Calculated properties

Crystal & Symmetry & System & Theory & Remark & Result \\
\hline
amorphous TiO$_{2}$ surface with an OH density of 4.1 nm⁻² & - & reaction [C6H6N]* + MoO2Cl2 → Cl* + [C6H6N]MoO2Cl at a full inhibitor layer of aniline (bound by aniline + OH* → C6H6N* + H2O; 2.7 per nm²), in-plane cell area 1.46 nm² & HSE06-D3(BJ)//r2SCAN+rVV10 & not checked against measurements; an unconfirmed saddle; one patch of a glass that a learned potential made & transition-state energy (relative to the separated reactants) -0.72 eV; activation barrier (from the adsorbed state) 0.85 eV \\
gaseous CoF(CO)2 & - & name: dicarbonylfluorocobalt & binary-encounter-Bethe (BEB) theory on Hartree-Fock orbitals with an ωB97M-V threshold & not checked against measurements; Hartree-Fock's electronic state may differ from DFT's & electron-impact ionization rate coefficient (Maxwellian electrons, kT = 2 eV) 9.1e-17 m³/s; electron-impact ionization rate coefficient (Maxwellian electrons, kT = 3 eV) 7.4e-16 m³/s; electron-impact ionization rate coefficient (Maxwellian electrons, kT = 5 eV) 5.6e-15 m³/s; electron-impact ionization rate coefficient (Maxwellian electrons, kT = 10 eV) 3.8e-14 m³/s \\
SiC (silicon carbide) & P6$_{3}$mc, no. 186 & substitutional Al on the C site at the (4,1) stacking fault on the (0001) plane, 4H polytype, Zhdanov notation read towards the Si face, charge state -1 & HSE06 on r2SCAN geometries (VASP) & not checked against measurements; uncertain by about 0.005 eV from the potential step across the fault & segregation energy (on the site nearest the fault plane, negative if bound, from the bulk's cubic site, from the side of the polar fault on which the guest's energy is lower) -0.057 eV; segregation energy (on the lowest site near the fault, negative if bound, from the bulk's cubic site, from the side of the polar fault on which the guest's energy is lower) -0.142 eV \\
gas-phase ion-pair formation e⁻ + Si(nBu)F3 → Si(nBu)F2⁺ + F⁻ + e⁻ & - & - & PBE0-D3(BJ)//ωB97X-D3(BJ) & not checked against measurements & thermochemical threshold energy at 0 K 10.53 eV \\
methylated amorphous SiO$_{2}$ with 2.8 Si-CH$_{3}$/nm² and 1.4 OH/nm² (model of SiOCH) & - & reaction O-H* + Mo(NMe2)4 → O-Mo(NMe2)3* + HNMe2 (Mo(NMe2)4 = tetrakis(dimethylamido)molybdenum), in-plane cell area 1.45 nm² & HSE06-D3(BJ)//r2SCAN+rVV10 & not checked against measurements; its electronic state is in doubt; one patch of a glass that a learned potential made; the slab may have a lower form & reaction energy (from the separated reactants to the adsorbed products) -1.34 eV; desorption energy of the gaseous product 0.41 eV \\
6-atom rhodium nucleus on the surface of monolayer MoS$_{2}$ & - & lowest in energy among the heaped or upright isomers & r2SCAN+rVV10 & - & shortest Rh-Rh distance within the cluster 2.36 Å; shortest distance to a surface S atom 2.17 Å; net Bader charge on the cluster 0.69 e; net Hirshfeld spin moment on the cluster 5.3 μB; adhesion energy against the free cluster frozen in this shape (positive if bound) 8.18 eV \\
pristine am-InGaZnO$_{4}$ surface & - & Cl atom (bonded to In, and to In of the surface) of intact adsorbed InCl3, coverage 0.86 × 10¹⁴ cm⁻² & HSE06 ΔSCF on r2SCAN+rVV10 geometries & its lab check passed, but had no case like this; one small patch, and a learned potential made the glass & core-level Cl 2p3/2 binding energy (from the vacuum level of the adsorbate-free surface, calibrated to one measured line) 204.66 eV \\
SiH$_{3}$/Mo(321) & - & - & rev-vdW-DF2 & - & shortest bond from adsorbate Si to surface Mo 2.53 Å; shortest bond from adsorbate H to surface Mo 1.86 Å; longest Si-H bond length within the adsorbate 1.70 Å \\
Al$_{2}$O$_{3}$ on (0001) Al$_{0.25}$Ga$_{0.75}$N & - & N atom (bonded to 1 H at 1.02 Å, 1 Al at 1.91 Å and 2 Ga at 1.96 to 1.97 Å; 1.1 Å into the Al0.25Ga0.75N from the interface at the N face (000-1) of Al0.25Ga0.75N) in a stack & HSE06 ΔSCF & atoms' shifts narrowly missed their lab check; one small model of the interface; the glass has partly ordered & core-level N 1s binding-energy shift (relative to the mean line inside the Al0.25Ga0.75N) 0.86 eV \\
bare Pnma-NiSi(010) (b < a, c) & - & tricarbonyl(trimethylenemethane)ruthenium adsorbed on a full inhibitor layer of (dimethylamino)trimethylsilane (bound by SiMe3(NMe2) → SiC5H14N* + ½ H2; 0.9 per nm²), in-plane cell area 1.13 nm² & r2SCAN+rVV10 & not checked against measurements; the slab has a lower form & molecular adsorption energy (negative if bound) -1.15 eV \\
gas-phase reaction Mn(SiH3)(CO)5 → Mn(SiH3)(CO)4 + CO & - & - & a collision-limit estimate on CCSD(T)//PBE0-D3(BJ) & not checked against measurements; a large T1 diagnostic & log10 of an upper bound on the high-pressure rate constant in s⁻¹ (200 °C) -3.2; log10 of an upper bound on the high-pressure rate constant in s⁻¹ (300 °C) 0.5; log10 of an upper bound on the high-pressure rate constant in s⁻¹ (400 °C) 3.1 \\
a single Ti adatom on Ir(111) & - & unreacted with the surface & PBEsol & the same calculation in r2SCAN+rVV10 missed its lab check & binding energy against the free atom (positive if bound) 7.18 eV \\
gas-phase dissociative electron attachment e⁻ + InMe2(AsH3) → InMe2⁻ + AsH3 & - & - & PBE0-D3(BJ)//ωB97X-D3(BJ) & not checked against measurements & thermochemical threshold energy at 0 K -0.94 eV \\
amorphous Ga-Zn oxide (Ga:Zn = 5:1) & - & O atom (bonded to 3 Ga; 2.86 Å from the defect) at interstitial H (charge -1; as H on metal; nearest metals Ga at 1.6 Å, Ga at 2.1 Å, Ga at 3.0 Å, Ga at 3.1 Å and Zn at 3.3 Å) & LAK on r2SCAN geometries & such values missed their lab check; a learned potential made the glass; usually not the lowest form at this charge; includes a lasting rearrangement of the glass & quadrupole coupling C_Q of ¹⁷O 5.60 MHz \\
Si$_{3}$N$_{4}$ (amorphous, surface NH$_{2}$: 4.3 nm⁻², surface NH: 4.3 nm⁻²) & - & etch step (*N)3Si(NH2) + HF(g) → (*N)3SiF + NH3(g) (HF replacing NH2, with a neighbouring group of the surface as the proton's relay), at the silicon atom originally bound to nitrogen at 1.73, 1.73, 1.79 and 1.79 Å, with the 1.73 Å bond being cleaved, 1.16 nm² slab model & HSE06-D3(BJ)//r2SCAN+rVV10 & one patch of a glass that a learned potential made; one site of one small amorphous model; the surface is metastable, as it has a lower form & theoretical gap of the thin slab with its surface states (before the step) 4.34 eV; highest occupied level of the slab (before the step, relative to vacuum) -5.17 eV; lowest unoccupied level of the slab (before the step, relative to vacuum) -0.83 eV \\
OH-terminated amorphous Al$_{2}$O$_{3}$ (7.2 OH nm⁻²) & - & surface Al atom (bonded to 5 O, and to N of the adsorbate; 2.0 Å below the adsorbate-free surface's top heavy atom) beside intact adsorbed aniline, coverage 0.90 × 10¹⁴ cm⁻² & r2SCAN on r2SCAN+rVV10 geometries & one small patch, and a learned potential made the glass; the surface is metastable, as it has a lower form & Bader charge of Al (ground state) 2.51 e; Bader charge of Al (with the core hole, counting its charge) 2.93 e \\
hydrogen-passivated silicon (110) surface outside the reaction site & - & reaction Si2H5* → SiH* + SiH4(g) (elimination from an adsorbed fragment; the group's SiH3 leaves with one of its own H atoms) at two bonded surface atoms (Si-Si2H5 and Si-H), in-plane supercell area 1.25 nm² & rev-vdW-DF2//r2SCAN+rVV10 & not checked against measurements & reaction energy (to the separated products) 1.92 eV \\
oxygen incorporated at one Si lattice site 1.5 Å beneath the IrSi(011) surface (Si-terminated) & - & O relaxes to an off-site position, axes chosen so that b < a < c & rev-vdW-DF2 & this method missed its lab check on pure metals; metastable, as the impurity lies lower away from the site & substitution energy (O taken from gaseous H2O minus H2, Si returned to solid Si) 3.47 eV; segregation energy (from the like site 4.5 Å deep, negative if this site is favored) -1.28 eV \\
Cu(100)-supported Cu5 cluster & - & unreacted with the surface & r2SCAN+rVV10 & this method missed its lab check; a larger cell may hold a lower, longer shape & energy of the heaped or upright form less the flat-lying form 0.59 eV \\
W$_{2}$C (tungsten semicarbide) & P-31m, no. 162 & Co substituting for W ($\mathrm{Co_{W}}$), rich limits from the elemental reference phases or the onset of spontaneous vacancy formation, neglecting secondary compound phases & optB86b-vdW on r2SCAN geometries & not checked against measurements & solution energy (W-rich, Co from bulk Co) 0.68 eV; solution energy (C-rich, Co from bulk Co) 0.61 eV \\
gaseous MoEt5 & - & - & PBE0-D3(BJ) & - & dipole moment 1.45 D; HOMO energy -5.39 eV; theoretical HOMO-LUMO gap 4.21 eV; zero-point energy 851.6 kJ/mol; standard entropy at 298 K 561 J/(mol K); harmonic wavenumber of the strongest infrared band 3027 cm-1 \\
an intermediate of the gas-phase ligand exchange RuCl2(CO)3 + BH3 → RuHCl(CO)3 + BH2Cl & - & singlet, with both the old and the new bonds & ωB97X-D3(BJ) & - & B-Cl distance (bond that the reaction forms) 1.90 Å; B-Cl Mayer bond order (bond that the reaction forms) 0.81 \\
Co(tmeda)Cl adsorbed on Co/Si-terminated CoSi(100) precovered with 16.6 Si per nm² & - & 1.56 nm² cell, tmeda: tetramethylethylenediamine & rev-vdW-DF2 & this method missed its lab check on clean surfaces; an adsorbed state may be short-lived; it binds differently on the clean surface & change in adsorption energy from the clean surface (positive if weaker) -0.01 eV \\
gas-phase ligand exchange Co(acac)2 + BH3 → CoH(acac) + BH2OC(CH3)(CHC(CH3)(O)) & - & acac: acetylacetonate & ωB97M-V//ωB97X-D3(BJ) & not checked against measurements & transition-state enthalpy at 298 K (relative to the separated reactants, quartet path, step 2 of 2) 23.0 kJ/mol \\